[r2SCAN] mercuric selenide, thin film exposing the (110) face, about 9 Å thick: ionization energy = 5.5 eV
[HSE06@PBE] MoSSe [P-3m1, No. 164], 2D sheet, 3 layers (remark: doubtful): ionization energy = 5.5 eV
[PBEsol] ScInN2 [P4/mmm], (110) surface, 9.1 Å film: ionization energy = 3.9 eV
[PBEsol] CdZnSe2 [P3m1], (11-20) surface, 6.2 Å film: ionization energy = 5.9 eV
[PBE] potassium lutetium sulfide(11-20) surface [R-3m, No. 166], 8.0 Å film: ionization energy = 4.7 eV
[PBE] beta-germanium(IV) nitride(0001) surface, 4.7 Å film: ionization energy = 6.1 eV
[LDA] LiBSe2 [P3m1], (11-20) surface, 5.3 Å film: ionization energy = 5.2 eV
[HSE06@PBE] ferroelectric orthorhombic hafnium dioxide(100) surface, 5.3 Å film: ionization energy = 8.5 eV